With r2SCAN+rVV10//rev-vdW-DF2, we obtain for the reaction Mo(CH2CHCH2)* + O* → Mo* + CH2CH(CH2)O* on Mo(111) (remark: this method puts whole depositions too far uphill) a reaction energy (each species adsorbed separately) of 1.66 eV.
Calculations on distorted cubic TaN(100), bare, with adsorbed GeCl4 (molecular adsorption, coverage 0.65 nm⁻²) with rev-vdW-DF2 (remark: the same calculation in r2SCAN+rVV10 missed its lab check; partly dissociated, with a bond stretched by over 18%; the thin slab distorts; the surface is metastable, as it has a lower form; at best metastable, as a reacted form is lower in r2SCAN+rVV10) yield an adsorption energy (negative if bound) of -5.88 eV.
With DFT (r2SCAN), we obtain for Mg on Hf's site next to interstitial H in monoclinic HfO2 in P21/c (charge -1) (remark: such values missed their lab check) an initial-state O 1s binding-energy shift from the perfect crystal (one atom 1.4 Å from the defect's centre) of 0.63 eV, an initial-state O 1s binding-energy shift from the perfect crystal (one atom 1.6 Å from the defect's centre) of -0.54 eV, an initial-state O 1s binding-energy shift from the perfect crystal (one atom 2.2 Å from the defect's centre) of -0.68 eV, an initial-state O 1s binding-energy shift from the perfect crystal (one atom 2.5 Å from the defect's centre) of -0.66 eV, an initial-state O 1s binding-energy shift from the perfect crystal (one atom 2.6 Å from the defect's centre) of -0.64 eV and an initial-state O 1s binding-energy shift from the perfect crystal (one atom 2.9 Å from the defect's centre) of -0.70 eV.
Calculations on the reaction O-H* + GeCl4 → O-GeCl3* + HCl on amorphous Si2N2O with 1.7 NH2, 3.4 OH and 3.4 NH per nm² (1.18 nm² cell) with r2SCAN+rVV10 (remark: this method missed its lab check on barriers; its edge-sharing tetrahedra may be unusually reactive; one patch of a glass that a learned potential made; the slab has a lower form) yield a transition-state energy (relative to the separated reactants) of 0.05 eV.
With scalar-relativistic r2SCAN, we obtain for the Ne–Zn pair (neutral atoms, isolated) (lowest state found, repulsive part of V(R), classical collision of moving Ne with stationary Zn, lab-frame projectile energy) (remark: not checked against measurements) a nuclear stopping cross section (at 131 eV) of 126 eV Å², a nuclear stopping cross section (at 393 eV) of 218 eV Å², a nuclear stopping cross section (at 1309 eV) of 340 eV Å² and a nuclear stopping cross section (at 3926 eV) of 468 eV Å².
With PBEsol on r2SCAN geometries, we obtain for one impact of a neutral 5 eV H atom on Si(100)-(2×1):Br with one Br per dimer Si atom (incident along the normal, aimed at a point 0.1 Å from the highest Si atom, on a line that passes 0.77 Å from Br 2.1 Å above the top and 0.10 Å from Si at the top, slab at 0 K, at the moment of the greatest force on the projectile) (remark: not checked against measurements; one trajectory, not a mean) a potential energy (relative to the slab at rest and the projectile far away) of 3.69 eV.
With LAK on r2SCAN geometries, we obtain for an O atom (bonded to 2 Ga and 1 Zn; 2.89 Å from the defect) at interstitial H (charge -1; as a hydroxyl; nearest metals Ga at 2.3 Å, In at 2.7 Å, Ga at 2.9 Å, In at 2.9 Å and Ga at 2.9 Å) in amorphous In-Ga-Zn oxide (In:Ga:Zn = 2:2:1) (remark: such values missed their lab check; a learned potential made the glass; metals trap two of the electrons, and in HSE06 such forms are almost never as stable as charge +1) a quadrupole coupling C_Q of ¹⁷O of 5.42 MHz.
Calculations on the polar dissociation of an isolated Zn(GeH3)Cl molecule to ZnCl⁻ and GeH3⁺ by electron impact with B2GP-PLYP-D3(BJ)//ωB97X-D3(BJ) (remark: not checked against measurements) yield a thermochemical threshold energy at 0 K of 8.78 eV.
Calculations on the reaction [C2F3O2]* + Ru(tmm)(CO)3 → [C2F3O2]Ru(tmm)(CO)2* + CO (Ru(tmm)(CO)3 = tricarbonyl(trimethylenemethane)ruthenium) at a full inhibitor layer of CF3COOH (bound by CF3COOH → C2O2F3* + ½ H2; 6.3 per nm²), less one molecule per cell, on clean (0001) facet of Ru (cell footprint 1.57 nm²) with rev-vdW-DF2//r2SCAN+rVV10 (remark: not checked against measurements; the separated products may be too high) yield a reaction energy (from the separated reactants to the separated products) of 2.43 eV.
With r2SCAN+rVV10//rev-vdW-DF2, we obtain for Ti(C2H4)I3 on the γ-TiAl(110) surface terminated by Al (remark: the same calculation in rev-vdW-DF2 missed its lab check; some starts fell apart, so it may be short-lived; the slab's lower magnetic state isn't used) a formation energy (against Ti(s), CH4(g), HI(g) and H2(g)) of -3.93 eV.
Calculations on an O atom (bonded to 3 In and 1 Zn; 2.92 Å from the defect) at interstitial H (charge -1; as H on metal; nearest metals In at 1.8 Å, In at 2.1 Å, Zn at 2.9 Å, In at 3.4 Å and In at 3.5 Å) in InGaZnO4 in a low-density amorphous state at 5.53 g/cm³ with DFT (r2SCAN) (remark: such values missed their lab check; a learned potential made the glass; usually not the lowest form at this charge) yield a quadrupole coupling C_Q of ¹⁷O of 1.05 MHz and a field-gradient asymmetry η of 0.80.
Calculations on an In atom (bonded to 6 O at 2.06 to 2.33 Å) in amorphous In-Ga-Zn oxide (In:Ga:Zn = 3:1:2) (defect-free, quenched sample 1) with DFT (r2SCAN) (remark: such values missed their lab check, which had only other elements; a learned potential made the glass) yield a quadrupole coupling C_Q of ¹¹⁵In of 191 MHz and a field-gradient asymmetry η of 0.86.
With DFT (r2SCAN), we obtain for interstitial N in a stack of monoclinic HfO2(001) sandwiched between TiN(111) electrodes (1.4 Å from the terminating plane of the electrode at interface 1, density per area 6.3×10¹³ cm⁻²) (remark: one site in one model; only its sign was checked against measurements) a shift of the electron barrier (positive if the effective work function rises) of -0.03 eV.
Calculations on the gas-phase dissociative ionization e⁻ + SiH2(SiMe3) → SiH(SiMe3)⁺ + H + 2 e⁻ with CCSD(T)//ωB97X-D3(BJ) (remark: not checked against measurements) yield a thermochemical threshold energy at 0 K of 10.66 eV.
Calculations on an O atom (bonded to 2 In and 1 Ga; 3.11 Å from the defect) at interstitial H (charge +1; as a hydroxyl; nearest metals In at 2.5 Å, Ga at 2.7 Å, In at 2.7 Å, In at 2.8 Å and In at 3.1 Å) in amorphous In-Ga-Zn oxide (In:Ga:Zn = 2:1:1) with DFT (r2SCAN) (remark: not checked against measurements; a learned potential made the glass; without the cell's charged background, about 0.2 eV higher per unit of positive charge; with the core hole its sign may differ) yield an initial-state O 1s binding-energy shift (relative to its element's mean in the defect-free film) of -0.12 eV and an initial-state O 1s binding-energy shift (relative to the same atom without the defect) of 0.07 eV.
Calculations on a short-circuited TiN(111)/Hf0.5Zr0.5O2(001)/TiN(111) capacitor with a polar Pca2_1 film and Ti-terminated electrodes (8 cation planes thick, ordered alloy, rock-salt TiN strained to fit the film, abrupt single-domain model, polarization counted from cubic fluorite, polarized from bottom to top, with one O vacancy between cation planes 1 and 2 from the bottom, on a site that is fourfold in the bulk, one per 79 Å², neutral cell) with RPBE on r2SCAN+rVV10 geometries (remark: not checked against measurements; the film became distorted at an interface) yield a vacancy formation energy (relative to O2 at 0 K, uncorrected) of 5.29 eV.